DFT results

- the reactant complex of the gas-phase abstraction Al(CH3)3 + O → Al(CH2)(CH3)2 + OH, triplet: ωB97M-V//ωB97X-D3(BJ) (remark: not checked against measurements) relative enthalpy at 298 K (vs. separated reactants) -156.7 kJ mol⁻¹
- amorphous gallium zinc oxide with an atomic Ga:Zn ratio of 1:2, O atom (bonded to 2 Ga and 1 Zn at 1.84 to 1.94 Å), defect-free quenched configuration #4: LAK on r²SCAN geometries (remark: such values missed their lab check; a learned potential made the glass) electric quadrupole coupling constant C_Q of the O-17 nucleus 5.14 MHz
- amorphous Ga-Zn oxide (Ga:Zn = 5:1), O atom (bonded to 3 Ga; 3.82 Å from the defect) at interstitial H (charge -1; as H on metal; nearest metals Zn at 1.6 Å, Ga at 1.7 Å, Ga at 3.0 Å, Ga at 3.1 Å and Ga at 3.6 Å): LAK on r²SCAN geometries (remark: such values missed their lab check; a learned potential made the glass; usually not the lowest form at this charge) electric quadrupole coupling constant C_Q of the O-17 nucleus 5.30 MHz
- CoSi2(001)/Pca2_1-Hf0.5Zr0.5O2(001)/CoSi2(001) junction in short circuit with Si termination of both electrodes, 8 cation planes thick, ordered alloy, fluorite-type CoSi2 strained to fit the film, abrupt single-domain model, polarization counted from cubic fluorite, with 1/2 N added for each outermost cation at its top interface, polarized toward the top interface, at the interface that the polarization points toward: r²SCAN+rVV10 (remark: not checked against measurements; the electrode is strained by up to 5.1%; the film reconstructed here) maximum vertical offset Δz of the film's O from its outermost cations (positive toward the electrode) 1.13 Å
- tetragonal NbAl3 (I4/mmm), Pt-on-Nb substitution: optB86b-vdW on r²SCAN geometries (remark: not checked against measurements) defect formation energy of dissolved Pt, chemical potentials fixed by bulk Pt and bulk Nb 0.35 eV
- amorphous In-Ga oxide (In:Ga = 2:1), O atom (bonded to 1 In and 2 Ga; 3.90 Å from the defect) at an O vacancy (charge +2; the missing O was bonded to 3 In and 1 Ga; nearest metals In at 2.3 Å, Ga at 2.4 Å, In at 2.5 Å, In at 3.2 Å and Ga at 3.5 Å): r²SCAN (remark: such values missed their lab check; a learned potential made the glass) electric quadrupole coupling constant C_Q of the O-17 nucleus 6.11 MHz, quadrupole asymmetry parameter η 0.57
- short-circuited Mo(110)/wurtzite Al0.67Sc0.33N(0001)/Mo(110) capacitor, 8 cation planes thick, ordered alloy with zigzag chains of the rarer cation, bcc Mo strained to fit the film, single domain, with Ga in place of all the outermost cations at its top interface: LDA on r²SCAN+rVV10 geometries (remark: not checked against measurements; an interface reacted) ferroelectric modulation of the two-interface mean electron barrier (P↑ minus P↓) 0.38 eV, [E(P↑) − E(P↓)]/A -0.62 J/m^2
- rutile TiO2 (P4_2/mnm), Pt-on-Ti substitution, net spin moment: 2 μB for charge +2, 1 μB for charge +1: HSE (remark: the spin is unsure; depends on the cell's size; such energies were too low in their lab check) photon energy of vertical emission on electron capture at charge +2, if radiative 1.94 eV